First-principles data

Crystal; Case; Functional; Remark; TS Rh···O distance (bond cleavage) [Å]; Imaginary frequency of the transition state (magnitude, rigid slab) [cm⁻¹]; Transition-state net Bader charge of the adsorbate [e]; ZPVE correction to the forward barrier height [eV]
reaction Rh(acac)(cod)* → Rh(cod)* + acac* on Rh(211) precovered with 5.6 CH3 per nm²; 1.78 nm² cell, acac: acetylacetonate, cod: 1,5-cyclooctadiene; rev-vdW-DF2; "the barrier may be too high, as the path starts above the reactants' lowest state; DFT didn't follow the whole path"; 2.41; 45; -0.26; 0.01